Within rev-vdW-DF2//r²SCAN+rVV10, the reaction O-Zr(C5H5)(NMe2)2* + H2O + H2O → O-Zr(C5H5)(NMe2)(OH)* + HNMe2 + H2O (co-reactant's ligand exchange; following O-H* + ZrCp(NMe2)3 → O-Zr(C5H5)(NMe2)2* + HNMe2; the grafted Zr is bonded to one O of the surface) on alpha-cristobalite SiO2 (101) surface, single silanol coverage 4.9 /nm² (1.63 nm² slab cell) (remark: not checked against measurements) is found to have a pre-reaction co-adsorption energy of both molecules, negative for binding of -1.27 eV, an energy change on going from the separated reactants to the separated products of -0.48 eV, a reaction energy from separated reactants to separated products, best site found of -0.51 eV, an energy of the adsorbed products relative to the separated reactants, before desorption of -1.33 eV and an overall ΔE for desorbing the two volatile by-products of 0.85 eV.
B2 HfOs (after r2SCAN structural relaxation) was studied in DFT (PBEsol), where its ballistic conductance per unit area across the (001) plane equals 0.311 ×10¹⁵ S/m², its ballistic conductance per unit area across the (110) plane equals 0.320 ×10¹⁵ S/m² and its ballistic conductance per unit area across the (111) plane equals 0.324 ×10¹⁵ S/m².
Within LAK on r²SCAN geometries, an In atom (bonded to 5 O; 3.20 Å from the defect) at interstitial H (charge +1; as a hydroxyl; nearest metals In at 2.6 Å, In at 2.6 Å, In at 2.7 Å, In at 3.2 Å and In at 3.5 Å) in amorphous In-Ga-Zn oxide (In:Ga:Zn = 4:1:1) (remark: such values missed their lab check, which had only other elements; a learned potential made the glass; the structure isn't a minimum in HSE06) is found to have a C_Q (e²qQ/h) of ¹¹⁵In of 270 MHz.
Within r²SCAN-D4/SMD//B3LYP-D4, Ge-Ge bond breaking by HF in aqueous germanium etching (cluster model GeH(GeH3)(OH)-GeH3) (microsolvated by 3 additional H2O, c(etchant) = 1 mol/L, direct path without an adduct) (remark: this method missed its lab check) is found to have a Gibbs free energy of the reactant complex relative to the separated reactants at 25 °C of 15.7 kJ mol⁻¹, a ΔGTS vs. isolated reactants (Ge–F formation + Ge–Ge scission + 2 H transfers, T = 25 °C) of 127.7 kJ mol⁻¹ and a free energy of the product complex with respect to the isolated reactants at 25 °C of 9.6 kJ mol⁻¹.
Within ωB97M-V//ωB97X-D3(BJ), the NCO⁺ + MoCl5 + 2e⁻ fragmentation channel of gas-phase MoCl5(NCO) under electron impact (remark: not checked against measurements; far from the other functionals) is found to have a minimum energy thermochemically required for the reaction at 0 K of 12.93 eV.
cleavage of a bond to H in SiHN(C(CH3)(NCH3))(CH3)* forming SiN(C(CH3)(NCH3))(CH3)* and H* on NiSi(111) terminated by a mixed Ni/Si layer was studied in rev-vdW-DF2 (remark: not checked against measurements; the surface itself rearranges), where its ΔEr (each adsorbed species calculated separately) equals -0.70 eV.
Si-site Ag in β-silicon nitride (M_tot = 3 μ_B at q = 0, M_tot = 2 μ_B at q = -1) was studied in DFT (r2SCAN) (remark: from an extrapolated curve; such values missed their lab check), where its E(q = 0, Req of q = -1) − E(q = 0, Req of q = 0) equals 0.48 eV and its Huang–Rhys factor on the q = 0 potential energy surface, starting from the q = -1 structure equals 11.
Within LAK on r²SCAN geometries, an H atom (neighbours Ga at 1.65 Å (which has 4 O), In at 2.04 Å (5 O); nearest O at 2.53 and 2.54 Å) at an O vacancy holding one H (charge 0; as H on metal; the missing O was bonded to 1 In and 3 Ga; nearest metals Ga at 1.9 Å, Ga at 2.1 Å, In at 2.3 Å, Ga at 2.3 Å and In at 3.5 Å) in In-Ga-O in the amorphous phase (In:Ga at. ratio 1:5) (remark: a learned potential made the glass; it may ionize in a larger cell; this form is never the stable one in HSE06) is found to have a local s spin magnetization inside the PAW sphere of 0.013 electrons.